DFT results

- dimolybdenum carbide (Mo<sub>2</sub>C) (Pnnm, orthorhombic), (001) surface, 10.5 Å film: HSE06 work function 4.5 eV; vs measured: Mo2C (phase not stated): work function = 4.74 eV
- Mn<sub>3</sub>Co<sub>5</sub>Ni<sub>2</sub> (P4/mmm, tetragonal), (110) surface, 5.2 Å film: BEEF-vdW (remark: not the ground state) work function 4.7 eV
- CoCu2Al (R3m), (11-20) surface, 5.2 Å film: HSE06 (remark: doubtful) work function 4.3 eV
- V<sub>5</sub>Cr (P6<sub>3</sub>/mmc, hexagonal), (10-10) surface, 12.8 Å film: r²SCAN+rVV10 work function 4.4 eV
- HfTaTi<sub>2</sub>Se<sub>8</sub> (C2/m, monoclinic), 2D sheet, 2 layers: LDA work function 5.4 eV
- V<sub>4</sub>CrMn<sub>3</sub> (P4/mmm, tetragonal), (110) surface, 4.0 Å film: HSE06 work function 4.6 eV
- CmPd<sub>3</sub>, slab model of the (111) surface, about 7 Å thick, with Pb for the outermost Cm: HISS (remark: doubtful) work function 4.4 eV
- BaCoGe (P4/nmm, tetragonal), (101) surface, 14.8 Å film: r2SCAN (remark: doubtful: the cell isn't fully relaxed) work function 3.1 eV
- TiCo2Al2, (100) film, about 11 Å thick: r2SCAN (remark: doubtful) work function 3.8 eV
- ordered W<sub>0.5</sub>Mo<sub>0.5</sub> (Amm2, orthorhombic), (010) surface, 6.7 Å film: r2SCAN work function 4.8 eV
- PdAsO<sub>4</sub> (I4<sub>1</sub>md, tetragonal), (110) surface, 6.9 Å film: HSE06 work function 7.8 eV
- ZrPt<sub>2</sub>Si<sub>2</sub> (P4/nmm, tetragonal), (100) surface, 3.9 Å film: HSE06 work function 4.1 eV
- TaPd<sub>2</sub>Zn, slab model of the (110) surface, about 8 Å thick, with Rh for the outermost Pd: r2SCAN work function 4.7 eV
- NbIrCuAl (F-43m), (110) surface, 8.7 Å film: WC work function 4.5 eV
- VIr<sub>8</sub>, slab model of the (110) surface, about 11 Å thick ({100} on the underlying cubic axes), with Rh for the outermost Ir: PBEsol work function 5.0 eV
- Mg6Ir2Rh, (0001) film, about 8 Å thick (on the ordered crystal's own axes), with Hg for the outermost Mg: PBEsol work function 4.2 eV